Computed values

NbCoNiB2 (space group I-4m2); DFT-r2SCAN; second-order elastic constant C11: 497 GPa; second-order elastic constant C12: 221 GPa; second-order elastic constant C13: 168 GPa; second-order elastic constant C33: 551 GPa; second-order elastic constant C44: 204 GPa; second-order elastic constant C66: 257 GPa
AgLaOTe (space group P4/nmm); DFT-r2SCAN; second-order elastic constant C11: 130 GPa; second-order elastic constant C12: 48.5 GPa; second-order elastic constant C13: 46.6 GPa; second-order elastic constant C33: 80.9 GPa; second-order elastic constant C44: 30.4 GPa; second-order elastic constant C66: 41.1 GPa
Ga3Ni2RuSc3 (space group P-62m); DFT-r2SCAN; second-order elastic constant C11: 210 GPa; second-order elastic constant C12: 104 GPa; second-order elastic constant C13: 94.6 GPa; second-order elastic constant C33: 151 GPa; second-order elastic constant C44: 49.7 GPa
ZnC (space group P-3m1); r2SCAN+rVV10; second-order elastic constant C11: 527 GPa; second-order elastic constant C12: 105 GPa; second-order elastic constant C13: 7.5 GPa; second-order elastic constant C33: 34.0 GPa; second-order elastic constant C44: 3.3 GPa; second-order elastic constant C14: 1.7 GPa
C12H8Cl2N2Pb (space group C2/c); r2SCAN+rVV10; second-order elastic constant C44: 3.7 GPa; second-order elastic constant C55: 10.0 GPa; second-order elastic constant C66: 1.5 GPa; second-order elastic constant C15: 3.6 GPa; second-order elastic constant C25: 3.3 GPa; second-order elastic constant C35: 7.7 GPa
CsMoO8S2 (space group P-3); r2SCAN+U; second-order elastic constant C11: 58.6 GPa; second-order elastic constant C12: 15.0 GPa; second-order elastic constant C13: 17.8 GPa; second-order elastic constant C33: 33.7 GPa; second-order elastic constant C44: 21.6 GPa; second-order elastic constant C14: 0.4 GPa
MoCo2Ir (space group Cmcm); DFT-r2SCAN; second-order elastic constant C11: 447 GPa; second-order elastic constant C12: 203 GPa; second-order elastic constant C13: 161 GPa; second-order elastic constant C22: 476 GPa; second-order elastic constant C23: 125 GPa; second-order elastic constant C33: 492 GPa
CsH3P2O6 (space group P-1); DFT-r2SCAN; second-order elastic constant C24: -1.8 GPa; second-order elastic constant C25: -0.2 GPa; second-order elastic constant C26: -1.2 GPa; second-order elastic constant C34: 0.6 GPa; second-order elastic constant C35: -2.0 GPa; second-order elastic constant C36: 0.2 GPa